Computed values

## amorphous SiO2 with 4.1 OH groups/nm², C atom (in a molecule with no bond to the surface; bonded to H, 2 C and Ru; one of 10 alike) of intact adsorbed RuCp2, coverage 0.69 × 10¹⁴ cm⁻²
r²SCAN+rVV10 results
remark: one small patch, and a learned potential made the glass; the surface is metastable, as it has a lower form
C–H bond length: 1.08 angstrom
d(C–C): 1.43 angstrom
C–Ru bond length: 2.18 angstrom
Δz above the uppermost heavy atom of the adsorbate-free surface: 3.3 angstrom